Simulation summary

r²SCAN+SOC run on Au1 Cu2 Sn3 in R-3c, neutral Sn monovacancy, supercell size: 24 atoms, reference: pure elements (remark: doubtful: it includes the strain energy of another functional's geometry) finished: defect formation energy = 1.38 eV
r²SCAN+rVV10 run on TiAlTa2C4 in P2/m, neutral Ta-on-Ti antisite, 32-atom cell, from the pure elements (remark: doubtful) finished: defect formation energy = 0.67 eV
optPBE-vdW run on Co2 Fe1 N1 Pt1 in P4/mmm, neutral Fe on the Pt site, supercell size: 30 atoms, reference: pure elements (remark: doubtful: it includes the strain energy of another functional's geometry) finished: defect formation energy = 0.34 eV
TM run on ZrPd5As in P4/mmm, neutral Zr vacancy, 28-atom cell, from the pure elements (remark: doubtful: it includes the strain energy of another functional's geometry) finished: defect formation energy = 3.67 eV
GGA-PBEsol run on Cd2 S3 Se3 Zn4 in Pm, neutral S monovacancy (site 2 of 3), supercell size: 24 atoms, reference: pure elements finished: defect formation energy = 3.23 eV
DFT-LDA run on Co1 Cu3 In6 in P3m1, neutral interstitial Cu, supercell size: 30 atoms, reference: pure elements (remark: doubtful: it includes the strain energy of another functional's geometry) finished: defect formation energy = 0.72 eV
r²SCAN+rVV10 run on Mo1 Se8 Ta1 W2 in P-6m2, neutral Se monovacancy (site 1 of 4), supercell size: 36 atoms, reference: pure elements finished: defect formation energy = 3.31 eV
r2SCAN meta-GGA run on TiMo2Ge6 in C222, neutral Ge vacancy (next to 5 Ge, 2 Mo and 3 Ti), 36-atom cell, from the pure elements finished: defect formation energy = 0.78 eV